DFT results

PBEsol ΔSCF on r²SCAN+rVV10 geometries run on clean amorphous Al2O3, surface Al atom (bonded to 3 O, and to Cl of the adsorbate; 0.2 Å below the adsorbate-free surface's top heavy atom) beside intact adsorbed ZrCl4, surface coverage 0.90 nm⁻² (remark: its lab check passed, but had no case like this; one small patch, and a learned potential made the glass; its calibration, in a metal, may not carry over; at best metastable, as a reacted form is lower) finished: core-level Al 2p3/2 binding energy (from the vacuum level of the adsorbate-free surface, calibrated to one measured line) = 79.83 eV